DFT results

At the LC-ωPBE-D3(BJ)/SMD//B3LYP-D4 level, H₂F₃⁻-mediated Ge–Si bond scission in the SiGe model cluster Ge(SiH₃)(OH)₂-SiH₃ in water (3 additional explicit water molecules, 1 M etchant, direct pathway without adduct formation) (remark: this method missed its lab check; the change with temperature is unreliable; ωB97M-V's barriers for Ge and SiGe are far above those from measured etch rates) shows a log10 of the reaction rate per bond in 1/s from the Eyring equation at 80 °C with 1 M etchant of -11.8. According to LC-ωPBE-D3(BJ)/SMD//B3LYP-D4, the Ge–O bond-breaking reaction Ge(OH)₂F-OSiH₃ + F⁻ in water (SiGe oxide cluster model) (3 added explicit waters, c(etchant) = 1 mol/L, along the associative path) (remark: this method missed its lab check; the change with temperature is unreliable) has a log10 of the reaction rate per bond in 1/s from the Eyring equation at 80 °C with 1 M etchant of 4.5. At the LC-ωPBE-D3(BJ)/SMD//B3LYP-D4 level, acid hydrolysis of the Si–N bond in the SiCN cluster model Si(CH₃)(NH₂)₂-NHSiH₃ by aqueous H₃O⁺ (3 added explicit waters, c(etchant) = 1 mol/L, along the associative path) (remark: this method missed its lab check; the change with temperature is unreliable; probably overstates the barrier, as another protonated group would leave first; ωB97M-V's Si-N barriers are far below those from measured etch rates) shows a log10 of the reaction rate per bond in 1/s from the Eyring equation at 80 °C with 1 M etchant of 2.3 and a log10 of the reaction rate per bond in 1/s from the Eyring equation at 160 °C with 1 M etchant of 4.1. At the ωB97M-V/C-PCM//B3LYP-D4 level, H₂SO₄-induced splitting of Ga(OH)₂(H₂O)-AsH₂ (GaAs model cluster) at its Ga–As bond under aqueous conditions (1 M pre-complexed etchant, +3 explicit H2O, new metal-ligand bond forms first) (remark: this method missed its lab check; the change with temperature is unreliable; the metal has fewer neighbors than in many solids, so may react far more easily than its film; the metal may hold too few waters; ωB97M-V's barriers on metals are below measured ones) shows a log10 of the pseudo-first-order Eyring rate constant per bond in s⁻¹ at 80 °C and 1 mol/L preassociated etchant of -0.1 and a log10 of the pseudo-first-order Eyring rate constant per bond in s⁻¹ at 160 °C and 1 mol/L preassociated etchant of 2.3. According to r2SCAN-D4/SMD//B3LYP-D4, the aqueous cleavage of the Si-Si bond of SiH2(OH)-SiH(SiH3)2 (a cluster model of silicon) by OH⁻ (3 further explicit waters, etchant at 1 mol/L, direct path with no adduct) (remark: this method missed its lab check; the change with temperature is unreliable) has a log10 of the reaction rate per bond in 1/s from the Eyring equation at 80 °C with 1 M etchant of 2.7. According to r2SCAN-D4/SMD//B3LYP-D4, SiGe cluster model Ge(SiH₃)₂(OH)-H undergoing Ge-H oxidation by aqueous HO₂⁻ (3 extra explicit H2O, [etchant] = 1 M, multistep oxidation pathway) (remark: this method missed its lab check; the change with temperature is unreliable; ωB97M-V's barriers for Ge and SiGe are far above those from measured etch rates) has a log10 of the reaction rate per bond in 1/s from the Eyring equation at 80 °C with 1 M etchant of 0.8. At the ωB97M-V/C-PCM//B3LYP-D4 level, the aqueous cleavage of the Si-O bond of Si(OSi(OH)3)(OH)2-OSi(OH)3 (a cluster model of SiO2) by acid hydrolysis with H3O⁺ (3 added explicit waters, c(etchant) = 1 mol/L, along the associative path) (remark: this method missed its lab check; the change with temperature is unreliable; probably too high, as the hydronium must stay beside the bond) shows a log10 of the reaction rate per bond in 1/s from the Eyring equation at 80 °C with 1 M etchant of -0.4 and a log10 of the reaction rate per bond in 1/s from the Eyring equation at 160 °C with 1 M etchant of 0.0. According to PBE0-D3(BJ)/SMD//B3LYP-D4, the aqueous cleavage of the Hf-O bond of Hf(OH)3-OZr(OH)3 (a cluster model of doped or mixed HfO2) by acid hydrolysis with H3O⁺ (3 further explicit waters, etchant at 1 mol/L, hydrolysis) (remark: this method missed its lab check; the change with temperature is unreliable; the metal has fewer neighbors than in many solids, so may react far more easily than its film; the metal may hold too few waters; ωB97M-V's barriers on metals are below measured ones; forms with a further bridge, which can be much lower, were left out) has a log10 of the reaction rate per bond in 1/s from the Eyring equation at 80 °C with 1 M etchant of 5.5 and a log10 of the reaction rate per bond in 1/s from the Eyring equation at 160 °C with 1 M etchant of 6.7. At the DLPNO-CCSD(T)/CBS//B3LYP-D4 plus ωB97M-V/SMD solvation level, HF₂⁻-mediated Si–O bond scission in the SiO₂ model cluster Si(OH)₃-OSi(OH)₃ in water (no further explicit waters, etchant at 1 mol/L, associative path) (remark: this method missed its lab check; the change with temperature is unreliable; with so few waters the separated reactants lie too high, so the etchant seems too reactive) shows a log10 of the reaction rate per bond in 1/s from the Eyring equation at 80 °C with 1 M etchant of 6.8. At the ωB97M-V/C-PCM//B3LYP-D4 level, HF₂⁻-mediated Si–N bond breaking in the Si(NH₂)₃-N(SiH₃)₂ cluster model of silicon nitride in water (3 added explicit waters, c(etchant) = 1 mol/L, along the associative path) (remark: this method missed its lab check; the change with temperature is unreliable; probably overstates the barrier, as another protonated group would leave first; ωB97M-V's Si-N barriers are far below those from measured etch rates) shows a log10 of the reaction rate per bond in 1/s from the Eyring equation at 80 °C with 1 M etchant of -2.5. According to ωB97M-V/C-PCM//B3LYP-D4, the wet chemical oxidation of the Ga-As bond in GaAs (cluster model Ga(OH)₂(H₂O)-AsH₂) by aqueous Br₂ (3 extra explicit H2O, [etchant] = 1 M, multistep oxidation pathway) (remark: this method missed its lab check; the change with temperature is unreliable; rough, as its top isn't a saddle; the metal has fewer neighbors than in many solids, so may react far more easily than its film; the metal may hold too few waters; ωB97M-V's barriers on metals are below measured ones) has a log10 of the reaction rate per bond in 1/s from the Eyring equation at 80 °C with 1 M etchant of 10.4. At the LC-ωPBE-D3(BJ)/SMD//B3LYP-D4 level, Si-O acid hydrolysis of Si(OCH₂CH₃)₃-OCH₂CH₃ by H₃O⁺(aq) (3 added explicit waters, c(etchant) = 1 mol/L, along the associative path) (remark: this method missed its lab check; the change with temperature is unreliable; probably too high, as the hydronium must stay beside the bond) shows a log10 of the reaction rate per bond in 1/s from the Eyring equation at 80 °C with 1 M etchant of -1.6 and a log10 of the reaction rate per bond in 1/s from the Eyring equation at 160 °C with 1 M etchant of -0.7. According to ωB97M-V/C-PCM//B3LYP-D4, the aqueous cleavage of the Si-N bond of Si(NHSiH3)3-NH2 (a cluster model of silicon nitride) by F⁻ with NH4⁺ (3 further explicit waters, etchant at 1 mol/L, its parts already together, associative path) (remark: this method missed its lab check; the change with temperature is unreliable; ωB97M-V's Si-N barriers are far below those from measured etch rates) has a log10 of the pseudo-first-order Eyring rate constant per bond in s⁻¹ at 80 °C and 1 mol/L preassociated etchant of 3.4. According to r2SCAN-D4/SMD//B3LYP-D4, OH⁻-mediated Si–Ge bond scission in the SiGe model cluster SiH(GeH₃)(OH)-GeH₃ in water (3 added explicit waters, c(etchant) = 1 mol/L, along the associative path) (remark: this method missed its lab check; the change with temperature is unreliable; ωB97M-V's barriers for Ge and SiGe are far above those from measured etch rates) has a log10 of the reaction rate per bond in 1/s from the Eyring equation at 80 °C with 1 M etchant of 4.7. According to ωB97M-V/C-PCM//B3LYP-D4, the aqueous cleavage of the Si-Si bond of Si(SiH3)(CH3)(OH)-SiH3 (a cluster model of silicon with carbon) by HF (3 added explicit waters, c(etchant) = 1 mol/L, along the associative path) (remark: this method missed its lab check; the change with temperature is unreliable) has a log10 of the reaction rate per bond in 1/s from the Eyring equation at 80 °C with 1 M etchant of -2.7. According to LC-ωPBE-D3(BJ)/SMD//B3LYP-D4, H₃PO₄-assisted water attack on B(OH)₂–OSi(OH)₃ with B–O bond rupture in the aqueous phase (molecular model of borosilicate glass) (3 added explicit waters, c(etchant) = 1 mol/L, along the associative path) (remark: this method missed its lab check; the change with temperature is unreliable) has a log10 of the reaction rate per bond in 1/s from the Eyring equation at 80 °C with 1 M etchant of 3.2 and a log10 of the reaction rate per bond in 1/s from the Eyring equation at 160 °C with 1 M etchant of 3.0. At the PBE0-D3(BJ)/SMD//B3LYP-D4 level, the H₃PO₄-assisted Si(NHSiH₃)₃-NH₂ + H2O reaction (aqueous Si–N cleavage, silicon nitride cluster model) (3 added explicit waters, c(etchant) = 1 mol/L, along the associative path) (remark: this method missed its lab check; the change with temperature is unreliable; ωB97M-V's Si-N barriers are far below those from measured etch rates) shows a log10 of the reaction rate per bond in 1/s from the Eyring equation at 80 °C with 1 M etchant of 4.2 and a log10 of the reaction rate per bond in 1/s from the Eyring equation at 160 °C with 1 M etchant of 5.8. According to r2SCAN-D4/SMD//B3LYP-D4, the wet chemical oxidation of the Ge-Si bond in SiGe (cluster model GeH₂(SiH₃)-SiH₃) by aqueous H₂SO₅ (3 extra waters included explicitly, relative to the preassociated etchant at 1 M, single-step oxidation path) (remark: this method missed its lab check; the change with temperature is unreliable; ωB97M-V's barriers for Ge and SiGe are far above those from measured etch rates) has a log10 of the pseudo-first-order Eyring rate constant per bond in s⁻¹ at 80 °C and 1 mol/L preassociated etchant of -0.1 and a log10 of the pseudo-first-order Eyring rate constant per bond in s⁻¹ at 130 °C and 1 mol/L preassociated etchant of 0.5. At the ωB97M-V/C-PCM//B3LYP-D4 level, the wet-etch step in which aqueous F⁻ breaks the Si-Sn bond of the SiGeSn cluster model Si(OH)₃-SnH₃ (3 added explicit waters, c(etchant) = 1 mol/L, along the associative path) (remark: this method missed its lab check; the change with temperature is unreliable) shows a log10 of the reaction rate per bond in 1/s from the Eyring equation at 80 °C with 1 M etchant of 6.7. At the LC-ωPBE-D3(BJ)/SMD//B3LYP-D4 level, Mo–O bond cleavage in MoO₂(OH)-OMoO₂OH (MoO₃ cluster model) by acetic acid in aqueous solution (pathway with the entering group first bound to the metal, at 1 M etchant with 3 more explicit waters) (remark: this method missed its lab check; the change with temperature is unreliable; rough, as its top isn't a saddle; B3LYP-D4 and ωB97M-V disagree, so the saddle may be misplaced; the metal has fewer neighbors than in many solids, so may react far more easily than its film; the metal may hold too few waters; ωB97M-V's barriers on metals are below measured ones; forms with a further bridge, which can be much lower, were left out) shows a log10 of the reaction rate per bond in 1/s from the Eyring equation at 80 °C with 1 M etchant of 3.5. At the LC-ωPBE-D3(BJ)/SMD//B3LYP-D4 level, Ge–Ge bond cleavage by water in the Ge cluster model GeH₂F-GeH₃ in the aqueous phase (associative pathway in pure water, 3 extra explicit H2O) (remark: this method missed its lab check; the change with temperature is unreliable; ωB97M-V's barriers for Ge and SiGe are far above those from measured etch rates) shows a log10 of the reaction rate per bond in 1/s from the Eyring equation for pure water at 80 °C of -12.4 and a log10 of the reaction rate per bond in 1/s from the Eyring equation for pure water at 160 °C of -9.2. At the LC-ωPBE-D3(BJ)/SMD//B3LYP-D4 level, HCl-induced splitting of Ga(OH)₂(H₂O)-OGa(OH)₂(H₂O) (Ga₂O₃ model cluster) at its Ga–O bond under aqueous conditions (1 M pre-complexed etchant, +3 explicit H2O, new metal-ligand bond forms first) (remark: this method missed its lab check; the change with temperature is unreliable; the metal has fewer neighbors than in many solids, so may react far more easily than its film; the metal may hold too few waters; ωB97M-V's barriers on metals are below measured ones; forms with a further bridge, which can be much lower, were left out) shows a log10 of the pseudo-first-order Eyring rate constant per bond in s⁻¹ at 80 °C and 1 mol/L preassociated etchant of 8.3. At the PBE0-D3(BJ)/SMD//B3LYP-D4 level, HF₂⁻-mediated Si–Ge bond scission in the SiGe model cluster SiH₂F-GeH₃ in water (3 added explicit waters, c(etchant) = 1 mol/L, along the associative path) (remark: this method missed its lab check; the change with temperature is unreliable; ωB97M-V's barriers for Ge and SiGe are far above those from measured etch rates) shows a log10 of the reaction rate per bond in 1/s from the Eyring equation at 80 °C with 1 M etchant of 3.9. At the LC-ωPBE-D3(BJ)/SMD//B3LYP-D4 level, HF₂⁻-mediated Si–N bond breaking in the Si(NH₂)₂F-NHSiH₃ cluster model of silicon nitride in water (no further explicit waters, etchant at 1 mol/L, associative path) (remark: this method missed its lab check; the change with temperature is unreliable; probably overstates the barrier, as another protonated group would leave first; with so few waters the separated reactants lie too high, so the etchant seems too reactive; ωB97M-V's Si-N barriers are far below those from measured etch rates) shows a log10 of the reaction rate per bond in 1/s from the Eyring equation at 80 °C with 1 M etchant of 4.2.